First-principles data

When FePd₅Pt₆ (space group Cmmm) is calculated with DFT-r2SCAN, the resistivity times mean free path along worst axis is 9.77 ×10⁻¹⁶ Ω m² and the spin polarisation of current is 24 %. When CuZnIrO₄ (space group Imma) is calculated with r2SCAN+U, the mean Bader basin volume (Cu) is 9.3 Å³, the mean Bader basin volume (Zn) is 10.9 Å³, the mean Bader basin volume (Ir) is 12.1 Å³ and the mean Bader basin volume (O) is 11.3 Å³. We ran DFT-r2SCAN on Mg₈Ga₂Al (space group Immm) and found that its absorption of a small sphere in water (400 to 700 nm) is 6.2 μm²/μm³ and its absorption of a small sphere in water (700 to 1350 nm) is 2.8 μm²/μm³. When Ni₃GeS (space group Pmc2₁) is calculated with DFT-r2SCAN, the mean Bader basin volume (Ni) is 11.5 Å³, the mean Bader basin volume (Ge) is 15.1 Å³ and the mean Bader basin volume (S) is 17.8 Å³. When La₄Bi₂PS (space group Imma) is calculated with r2SCAN+rVV10, the states at Fermi level with spin-orbit coupling is 0.38 per eV per atom. We ran DFT-r2SCAN on BaZnO₂ (space group Pnma) and found that its distance to the next valence band is 0.00 eV. We ran DFT-r2SCAN on Sr₄MgIn₂ (space group R3̄m) and found that its quadrupole coupling size (In) is 27.0 MHz and its highest NQR line (In) is 4.51 MHz. When C₁₂H₆N₂O₄Pb (space group Pmn2₁) is calculated with r2SCAN+rVV10, the nearest neighbours (C–H) is 1.08 Å, the nearest neighbours (C–O) is 1.24 Å, the nearest neighbours (C–N) is 1.33 Å, the nearest neighbours (C–C) is 1.38 Å and the nearest neighbours (Pb–O) is 2.51 Å.